(101) surface of anatase TiO2, initially clean, following adsorption of 5.2 HF nm⁻², 1.16 nm² cell
functional: r²SCAN+rVV10
remark: from a provisional projection
mean ICOHP of the intact O–Ti back bonds before modification, for surface O bonded to 1 H of the added atoms: -5.92 eV
mean ICOHP per intact O–Ti back bond in the modified surface, surface O carrying 1 added H: -3.72 eV